First-principles data

Calculations on LiMg2AlO4 in #65 with r2SCAN meta-GGA yield a heat of formation of -3.0 eV per atom.
Calculations on rhombohedral VI3 in R-3 with r²SCAN+rVV10 yield a volume of 35 Å³/atom.
Calculations on K2SrCaBi2 in #115 with DFT (PBE) yield a volume of 44 Å³/atom.
With DFT (PBE), we obtain for Cr2TiO4F2 in #136 a heat of formation of -2.5 eV per atom.
Calculations on Ta2CN2 in #164 with r²SCAN+rVV10 yield a heat of formation of -0.8 eV per atom.
With r²SCAN+U, we obtain for CsFeF5 in #71 a density ρ of 4.03 g/cc and a formation energy ΔEcp relative to the most competing phases of 2 meV atom⁻¹.
Calculations on Pd6PbBi in #123 with r2SCAN meta-GGA yield a heat of formation of -0.3 eV per atom.
Calculations on Na5TlS4 in #31 with r2SCAN meta-GGA yield a density ρ of 3.02 g/cc, a formation energy ΔEcp relative to the most competing phases of 24 meV atom⁻¹ and a cohesive energy of 2.98 eV per atom.
With r2SCAN meta-GGA, we obtain for Mn6PtInN2 in #225 a heat of formation of -0.5 eV per atom.
Calculations on CaAc2Sb4 in #115 with DFT (PBE) yield a heat of formation of -0.9 eV per atom.
Calculations on Ca5NiCd4 in #2 with r2SCAN meta-GGA yield a density ρ of 4.22 g/cc, a formation energy ΔEcp relative to the most competing phases of 68 meV atom⁻¹, a cohesive energy of 2.19 eV per atom and a DOS at the Fermi level of 0.75 per eV per atom.
With r²SCAN+U, we obtain for Sr5Fe2MoO12 in #146 (remark: the magnetic order is undecided) a largest atom-resolved magnetic moment of 3.88 μB, a μ_0M_s of 0.35 T and a FM stabilisation energy against the most favourable competing order of 0.0 meV per magnetic atom.
Calculations on Mn4GeAs3 in Pmm2 with r2SCAN meta-GGA yield a largest atom-resolved magnetic moment of 3.65 μB, a μ_0M_s of 1.19 T, a magnitude of the spin polarization at the Fermi level of 10 % and a FM stabilisation energy against the most favourable competing order of 21 meV per magnetic atom.
With DFT (PBE), we obtain for HfTaVO6 in #102 a heat of formation of -2.9 eV per atom.
Calculations on Co2(AsO4)Cl in #11 with r2SCAN meta-GGA yield a net magnetic moment μ of 0.0 μ_B/atom.
With r2SCAN meta-GGA, we obtain for NaRa2CuO4 in #139 a volume of 17 Å³/atom.
With r²SCAN+rVV10, we obtain for Si5As3H in #11 a density ρ of 3.19 g/cc and a cohesive energy of 3.98 eV per atom.
Experiment gives CsF (Fm-3m) a density of 4.64 g/cm³ (single crystal) and a cohesive energy of 3.6 eV per atom (from formation heats). With r²SCAN+rVV10, we obtain for CsCl-type CsF in Pm-3m a density ρ of 5.42 g/cc, a formation energy ΔEcp relative to the most competing phases of 50 meV atom⁻¹ and a cohesive energy of 3.70 eV per atom.
Calculations on Lu3Zn4 in #139 with r2SCAN meta-GGA yield a volume of 20 Å³/atom.
Calculations on KNi2Co2Se4 in I-4m2 with r²SCAN+rVV10 yield a volume of 19 Å³/atom.
Calculations on HAsOI2 in P-1 with r²SCAN+D4 yield a heat of formation of -0.6 eV per atom.
With r2SCAN meta-GGA, we obtain for CsNaV2O6 in #87 a net magnetic moment μ of 0.0 μ_B/atom.
Calculations on CsAgCdO2 in #13 with HSE06 hybrid DFT yield a calculated energy band gap of 2.5 eV.
Calculations on MgPdO3 in #148 with HSE06 hybrid DFT yield a calculated energy band gap of 3.3 eV.